Calculated properties

Crystal; System; Functional; Result
gaseous GeH3(OSiMe3); name: (trimethylsiloxy)germane; ωB97X-D3(BJ); "distance between the central Ge atom and a coordinating H atom 1.541 angstrom; Ge–O distance 1.769 angstrom; minimum bond angle θ(H–Ge–H) 110 degrees; widest angle at germanium between two Ge–H bonds 111 degrees; smallest H–Ge–O bond angle 107 degrees; ∠(H–Ge–O)_max 109 degrees"
second intermediate in the aqueous cleavage of the Ge-H bond of Ge(GeH3)2(OH)-H (a cluster model of germanium) by OH⁻; "3 further explicit waters, etchant at 1 mol/L, associative path; at this point: with the bond broken and a new group on the center"; B3LYP-D4/C-PCM; Ge–H(leaving group) distance 3.454 angstrom
exchange reaction GeH4(g) + AlCl3(g) → GeH3Cl(g) + AlHCl2(g); -; ωB97X-D3(BJ); "bond length r(Ge–H) (reactant 1, reacting bond) 1.53 angstrom; Mayer bond order in reactant 1 of the Ge–H bond involved in the reaction 0.96; q(Ge) (Hirshfeld, reactant 1) 0.24 e; length of the reacting Al–Cl bond in the second reactant 2.07 angstrom; Mayer bond order of the reacting Al-Cl bond in the second reactant 1.27; Hirshfeld atomic charge q(Al) in the second reactant 0.54 e"
the transition state in the aqueous cleavage of the Ge-H bond of Ge(SiH3)(OH)2-H (a cluster model of SiGe) by HF; "3 further explicit waters, etchant at 1 mol/L, direct path with no adduct; at this point: Ge-F forms, Ge-H breaks and H transfer"; B3LYP-D4/C-PCM; "Ge–H(leaving group) distance 1.838 angstrom; absolute value of the imaginary frequency 636 cm-1; forming Ge–F bond distance 1.875 angstrom; ∠(incoming group···central atom–leaving group) 176 degrees"
gaseous GeHMe3; name: trimethylgermane; ωB97X-D3(BJ); "distance between the central Ge atom and a coordinating H atom 1.547 angstrom; distance between the central Ge atom and a coordinating C atom 1.953 angstrom; bond angle ∠(C–Ge–C) 110 degrees; carbon–germanium–hydrogen angle 109 degrees"
the transition state in the aqueous cleavage of the Ge-H bond of GeH(SiH3)2-H (a cluster model of SiGe) by OH⁻; "3 further explicit waters, etchant at 1 mol/L, direct path with no adduct; at this point: Ge-O forms, Ge-H breaks and H transfer"; B3LYP-D4/C-PCM; "Ge–H(leaving group) distance 2.223 angstrom; absolute value of the imaginary frequency 1166 cm-1; forming Ge–O bond distance 1.903 angstrom; ∠(incoming group···central atom–leaving group) 179 degrees"
product complex (PC) for the ligand exchange GeH4(g) + AlCl3(g) → GeH3Cl(g) + AlHCl2(g); spin multiplicity 1; ωB97X-D3(BJ); "Ge–H distance (bond broken in the reaction) 4.81 angstrom; Mayer bond order (MBO) of the Ge–H bond cleaved during the reaction 0.00; Al–Cl distance (bond broken in the reaction) 2.41 angstrom; Mayer bond order (MBO) of the Al–Cl bond cleaved during the reaction 0.48; Ge-Cl bond distance (bond that forms during the reaction) 2.23 angstrom; Ge-Cl Mayer bond order (bond formed by the reaction) 0.78"
gaseous GeH2(NH2)2; name: diaminogermane; ωB97X-D3(BJ); "distance between the central Ge atom and a coordinating H atom 1.543 angstrom; distance between the central Ge atom and a coordinating N atom 1.832 angstrom; bond angle ∠(H–Ge–H) 110 degrees; smallest H–Ge–N bond angle 105 degrees; ∠(H–Ge–N)_max 116 degrees; bond angle ∠(N–Ge–N) 104 degrees"